First-principles data

| Formula | Symmetry | System | Functional | Result |
|---|---|---|---|---|
| Mg3Zr2In3 | Pmmm | - | r2SCAN | cell volume per atom 21 Å3/atom |
| Pd2PtZn5 | I4/mmm | - | r2SCAN | cell volume per atom 14 Å3/atom |
| Sr2MgNi4Sn3 | P-4m2 | tin-119 Mössbauer spectra | r2SCAN | mean isomer shift δ with respect to CaSnO3 or SnO2 1.75 mm/s |
| Ti4Ni3Pd2 | C2/m | - | r2SCAN | DOS at the Fermi level 0.77 per eV per atom |
| C8H7N3O3S | P-1 | - | r2SCAN+rVV10 shifted to the HSE06 gap | threshold energy for direct absorption of 1 per micrometer 4.16 eV; theoretical absorption edge offset above Eg 0.09 eV; threshold energy for direct absorption of 10 per micrometer 4.68 eV; direct contribution to the absorption coefficient at 589 nm 0.00 per μm; ideal PCE at 0.5 μm absorber thickness (direct transitions only) 0.0 % |
| Li4Y3PaTe8 | R-3m | - | r2SCAN+rVV10 | nearest-neighbour Li–Te distance 3.00 angstrom; nearest-neighbour Y–Te distance 3.08 angstrom; nearest-neighbour Pa–Te distance 3.11 angstrom |
| Cu3TaTeSe3 | R3m | - | r2SCAN with spin–orbit coupling | spin splitting of the valence band 0.00 meV; valence-band spin-splitting strength αv 0.09 eV Å; conduction-band spin splitting 32 meV; conduction-band spin-splitting coefficient α 0.37 eV Å |
| TlAgI2 | I4/mcm | - | r2SCAN+rVV10 shifted to the HSE06 gap | theoretical absorption edge offset above Eg 0.73 eV; threshold energy for direct absorption of 10 per micrometer 3.45 eV; direct contribution to the absorption coefficient at 589 nm 0.018 per μm; ideal PCE at 0.5 μm absorber thickness (direct transitions only) 8.4 % |
| SrZn(SO4)2 | R-3 | - | r2SCAN | strontium electric field gradient (Vzz) 2.01 ×10²¹ V/m²; electric field gradient asymmetry η at the strontium nucleus 0.00; magnitude of CQ(Sr) 14.8 MHz; max. NQR freq. (Sr) 2.47 MHz; zinc electric field gradient (Vzz) -0.93 ×10²¹ V/m²; electric field gradient asymmetry η at the zinc nucleus 0.00 |
| GdPtGe | Pnma | - | r2SCAN | nearest-neighbour Pt–Ge distance 2.56 angstrom; nearest-neighbour Gd–Pt distance 3.02 angstrom |
| Ba3BiP | Pnma | - | r2SCAN+rVV10 | hole mass along the a-axis 1.4 m_0; hole effective mass along the b axis 1.8 m_0; m*h,∥c 1.8 m_0 |
| Sc2HfAl3 | Imma | - | r2SCAN | occupation n_3d per Sc atom 1.9; DOS-weighted average of E − EF over occupied Sc 3d states -1.65 eV; occupation n_5d per Hf atom 3.2; DOS-weighted average of E − EF over occupied Hf 5d states -1.97 eV; occupation n_3p per Al atom 2.4; DOS-weighted average of E − EF over occupied Al 3p states -2.71 eV |
| Rb2AgHCl6 | P21/c | - | r2SCAN | r2SCAN band gap without spin-orbit coupling 1.31 eV |
| C12H4Cl3O5S5 | P-1 | - | r2SCAN+rVV10 | cell volume per atom 14 Å3/atom |
| TaNi15Cu4 | P4/mmm | - | r2SCAN | on-site magnetic moment m_Ta -0.05 μB |
| Ti4MnPd | P4/mmm | - | r2SCAN | net magnetization 0.0 μB/atom |